First-principles data

MS0 run on Li-Nb-Co-Al compound LiNbCoAl [#131] finished: net magnetic moment μ = 0.2 Bohr magnetons per atom
PBEsol+SOC run on FeAu [R-3m], spins alternating (11-20) planes finished: net magnetic moment μ = 0.0 Bohr magnetons per atom
GAM run on Fe₂Na₂OSe₂ [#139], moments alternating up-down-up-down finished: net magnetic moment μ = 0.0 Bohr magnetons per atom
HSE06+D3(BJ) run on titanium vanadium sulfide (TiVS₄) [#164] finished: net magnetic moment μ = 0.2 Bohr magnetons per atom
PBEsol+SOC run on Ba2MnP2O8 [C2/m], +1.6% biaxial strain in the (001) plane finished: net magnetic moment μ = 0.4 Bohr magnetons per atom
PBEsol+SOC run on Fe-Ga-Pb compound Fe₅GaPb₂ [#139] finished: net magnetic moment μ = 1.5 Bohr magnetons per atom
DFT-PBEsol run on manganese zinc tin nitride (Mn₆ZnSnN₂) [#123], uniaxial strain ∥ [100]: +3%, transverse dimensions constant finished: net magnetic moment μ = 0.6 Bohr magnetons per atom
DFT-HSE06 run on Cr₆Ti₂C₄AsP₃ [#8], fixed Ti₂V₆C₄AsP₃ cell finished: net magnetic moment μ = 0.9 Bohr magnetons per atom
DFT-PBEsol run on rubidium samarium oxide (RbSmO₂) [#166], uniaxially strained by -0.75% along [0001] finished: net magnetic moment μ = 1.2 Bohr magnetons per atom
HLE17 run on silver manganese vanadium sulfide (Ag₃Mn₃VS₈) [#166], fixed Ag₃Mn₃VSe₈ cell finished: net magnetic moment μ = 0.9 Bohr magnetons per atom
DFT-r2SCAN run on Mn-Au-Ag compound MnAu₂Ag₆ [#2], uniaxially strained by +2% along [100] finished: net magnetic moment μ = 0.5 Bohr magnetons per atom
PBEsol+SOC run on tantalum niobium chromium carbide (Ta₃Nb₂CrC₆) [#156], uniaxially strained by -4.5% along [11̄00] finished: net magnetic moment μ = 0.1 Bohr magnetons per atom